First-principles data

| formula | system | theory | remark | result |
|---|---|---|---|---|
| gaseous Zr(NCO)(OMe)3 | name: (isocyanato)trimethoxozirconium | r2SCAN-D4//ωB97X-D3(BJ) | not checked against measurements | ionization energy without geometry relaxation 9.02 eV; adiabatic ionization energy 9.10 eV; AEA 0.13 eV; anion VDE 1.42 eV |
| gaseous RuCl(CO)4 | name: tetracarbonylchlororuthenium | PBE0-D3(BJ)//ωB97X-D3(BJ) | not checked against measurements | ionization energy without geometry relaxation 7.98 eV; adiabatic ionization energy 7.65 eV; electron affinity (vertical) 2.15 eV; AEA 2.76 eV; anion VDE 3.76 eV |
| gaseous RuMeF | name: fluoro(methyl)ruthenium | r2SCAN-D4//ωB97X-D3(BJ) | not checked against measurements | ionization energy without geometry relaxation 9.18 eV; adiabatic ionization energy 8.25 eV; electron affinity (vertical) 1.59 eV |
| gaseous In(NEtMe)2 | name: bis(ethylmethylamido)indium | r2SCAN-D4//ωB97X-D3(BJ) | not checked against measurements | ionization energy without geometry relaxation 6.55 eV; electron affinity (vertical) 1.26 eV; AEA 1.83 eV; anion VDE 1.92 eV |
| gaseous SiH2MeCl | name: chloro(methyl)silane | PBE0-D3(BJ)//ωB97X-D3(BJ) | not checked against measurements | ionization energy without geometry relaxation 10.90 eV; adiabatic ionization energy 10.33 eV |
| gaseous SiF3(OtBu) | name: (tert-butoxy)trifluorosilane | r2SCAN-D4//ωB97X-D3(BJ) | not checked against measurements | ionization energy without geometry relaxation 10.71 eV; adiabatic ionization energy 9.81 eV; EA (adiabatic, anion made up of loosely associated fragments) 0.40 eV; vertical electron detachment energy of the weakly bound anionic fragment complex 3.33 eV |
| gaseous IrCp(CO)(OH2) | name: aqua(carbonyl)(cyclopentadienyl)iridium | PBE0-D3(BJ)//ωB97X-D3(BJ) | not checked against measurements | ionization energy without geometry relaxation 6.38 eV; adiabatic ionization energy 6.20 eV; electron affinity (vertical) 0.23 eV; EA (adiabatic, anion made up of loosely associated fragments) 1.32 eV; vertical electron detachment energy of the weakly bound anionic fragment complex 2.15 eV |
| gaseous NbO(OMe)2 | name: dimethoxooxoniobium | B2GP-PLYP-D3(BJ)//ωB97X-D3(BJ) | not checked against measurements | ionization energy without geometry relaxation 7.24 eV; adiabatic ionization energy 6.96 eV; electron affinity (vertical) 0.67 eV; AEA 0.82 eV; anion VDE 0.87 eV |
| gaseous Cu(CO)3 | name: tricarbonylcopper | CCSD(T)//ωB97X-D3(BJ) | not checked against measurements | ionization energy without geometry relaxation 5.93 eV; adiabatic ionization energy 5.91 eV; electron affinity (vertical) 0.80 eV; AEA 1.00 eV; anion VDE 1.01 eV |
| gaseous SnMe2Et | name: ethyldimethyltin | B2GP-PLYP-D3(BJ)//ωB97X-D3(BJ) | not checked against measurements | ionization energy without geometry relaxation 7.07 eV; adiabatic ionization energy 6.22 eV; electron affinity (vertical) 0.92 eV; AEA 1.58 eV; anion VDE 1.97 eV |
| gaseous TiHCl2 | name: dichlorohydridotitanium | ωB97M-V//ωB97X-D3(BJ) | not checked against measurements | ionization energy without geometry relaxation 9.29 eV; electron affinity (vertical) 1.55 eV; AEA 1.90 eV; anion VDE 2.25 eV |
| gaseous PtOCl | name: chlorooxoplatinum | r2SCAN-D4//ωB97X-D3(BJ) | not checked against measurements; a ground state's spin is unsure | ionization energy without geometry relaxation 10.46 eV; adiabatic ionization energy 10.43 eV; electron affinity (vertical) 2.84 eV; AEA 3.38 eV |
| gaseous AlCl(NH2)2 | name: diamidochloroaluminium | CCSD(T)//ωB97X-D3(BJ) | - | ionization energy without geometry relaxation 9.89 eV |
| gaseous Si(CF3)Cl3 | name: trichloro(trifluoromethyl)silane | PBE0-D3(BJ)//ωB97X-D3(BJ) | not checked against measurements | ionization energy without geometry relaxation 11.65 eV; adiabatic ionization energy 10.62 eV; anion VDE 3.01 eV |
| gaseous BF2(OH) | name: difluoro(hydroxy)borane | PBE0-D3(BJ)//ωB97X-D3(BJ) | not checked against measurements | ionization energy without geometry relaxation 13.72 eV; adiabatic ionization energy 12.78 eV |
| gaseous SnMe2F | name: fluorodimethyltin | r2SCAN-D4//ωB97X-D3(BJ) | not checked against measurements | ionization energy without geometry relaxation 8.05 eV; adiabatic ionization energy 7.14 eV; electron affinity (vertical) 1.36 eV; AEA 2.02 eV; anion VDE 2.34 eV |
| gaseous SiMe3(NHMe) | name: trimethyl(methylamino)silane | ωB97M-V//ωB97X-D3(BJ) | not checked against measurements | ionization energy without geometry relaxation 8.55 eV; adiabatic ionization energy 8.02 eV |
| gaseous GaBr3(OMe2) | name: tribromo(dimethyl ether)gallium | ωB97M-V//ωB97X-D3(BJ) | not checked against measurements | ionization energy without geometry relaxation 10.18 eV; adiabatic ionization energy 9.43 eV; EA (adiabatic, anion made up of loosely associated fragments) 1.31 eV; vertical electron detachment energy of the weakly bound anionic fragment complex 3.40 eV |
| gaseous Pt(OH) | name: hydroxoplatinum | ωB97M-V//ωB97X-D3(BJ) | not checked against measurements | ionization energy without geometry relaxation 9.14 eV; adiabatic ionization energy 9.07 eV; electron affinity (vertical) 1.67 eV; AEA 1.70 eV; anion VDE 1.74 eV |
| gaseous YCp2 | name: bis(cyclopentadienyl)yttrium | ωB97M-V//ωB97X-D3(BJ) | not checked against measurements | ionization energy without geometry relaxation 4.69 eV; adiabatic ionization energy 4.67 eV |
| gaseous RuCl3Br | name: bromotrichlororuthenium | r2SCAN-D4//ωB97X-D3(BJ) | not checked against measurements; a ground state's spin is unsure | ionization energy without geometry relaxation 9.01 eV; adiabatic ionization energy 9.02 eV; electron affinity (vertical) 2.73 eV; AEA 3.93 eV |
| gaseous Mo(EtCp) | name: (ethylcyclopentadienyl)molybdenum | r2SCAN-D4//ωB97X-D3(BJ) | - | ionization energy without geometry relaxation 6.03 eV |
| gaseous GeH2(OH) | name: dihydrido(hydroxo)germanium | ωB97M-V//ωB97X-D3(BJ) | not checked against measurements | ionization energy without geometry relaxation 8.49 eV; adiabatic ionization energy 7.48 eV; electron affinity (vertical) 0.94 eV; AEA 1.72 eV; anion VDE 2.44 eV |
| gaseous AlEt2Cl | name: chlorodiethylaluminium | PBE0-D3(BJ)//ωB97X-D3(BJ) | - | ionization energy without geometry relaxation 9.11 eV; adiabatic ionization energy 8.58 eV |